{"formula": "AlB2-type titanium diboride", "case": "Ti-site Pb (PbTi), 25% Pb substitution", "xc": "r²SCAN", "DOS near EF (about ±0.4 eV) [states/eV per atom]": 0.264}
{"formula": "lutetium scandium oxide(11-20) surface", "sg": "P63/mmc", "case": "thickness t = 7.0 Å", "xc": "GGA-PBEsol", "CBM depth below vacuum [eV]": 1.93}
{"formula": "AgCu2", "sg": "I4/mmm", "case": "neutral Ag antisite on the Cu site (AgCu), 27-site supercell", "xc": "BEEF-vdW", "DOS near EF (about ±0.4 eV) [states/eV per atom]": 0.276}
{"formula": "gallium(II) selenide", "sg": "P-6m2", "case": "Se-site Cd (CdSe) (site 2 of 2), substituted fraction x = 1/16", "xc": "r²SCAN+D3(BJ)", "cell parameter a [angstrom]": 3.771, "unit-cell edge length c [angstrom]": 15.74, "doped-site bond distance d_avg, averaged over the 3 nearest neighbours [angstrom]": 2.675, "relative change in mean atomic volume [%]": -1.273}
{"formula": "ZrTiSiGe", "sg": "Pm", "case": "neutral vacancy on the Si sublattice (VSi) (next to 2 Ge, 3 Ti and 4 Zr), 32-site supercell", "xc": "r²SCAN", "DOS near EF (about ±0.4 eV) [states/eV per atom]": 0.509}
{"formula": "WNi3", "sg": "P63/mmc", "case": "(10-10) surface, 8.7 Å film", "xc": "r²SCAN", "γ_surf [J/m2]": 2.20}
{"formula": "Cs2LiMnH6", "sg": "P-3m1", "case": "O substituting for H, 8.33% O", "xc": "r²SCAN", "calculated widest band gap in the vicinity of the Fermi level [eV]": 1.386, "calculated energy gap between occupied and unoccupied states [eV]": 0.362}
{"formula": "NaMn3O6(010) surface", "sg": "C2/m", "case": "thickness t = 8.4 Å", "xc": "r²SCAN", "average nearest-neighbor distance [angstrom]": 1.923, "film thickness (nucleus to nucleus) [angstrom]": 6.991, "shortest nearest-neighbor distance [angstrom]": 1.823}
{"formula": "ZnS2C2O6F6", "sg": "R-3", "case": "sheet, 1 layer", "xc": "r²SCAN+D3(BJ)", "CBM effective mass [m_e]": 1.02}
{"formula": "La3Y2ScTe6", "sg": "C2/m", "case": "neutral Sc antisite on the Y site (ScY), vs. pure elements, 36 atoms/cell", "xc": "GGA-PBEsol", "E_f [eV]": 0.51}
{"formula": "ErTl(110) surface", "sg": "Pm-3m", "case": "thickness t = 10.6 Å", "xc": "GGA-PBEsol", "average nearest-neighbor distance [angstrom]": 3.245, "film thickness (nucleus to nucleus) [angstrom]": 8.096, "shortest nearest-neighbor distance [angstrom]": 3.231}
{"formula": "CaRhGe3", "sg": "I4mm", "case": "Cd substituting for Ca, 1 in 5", "xc": "GGA-PBEsol", "DOS near EF (about ±0.4 eV) [states/eV per atom]": 0.371}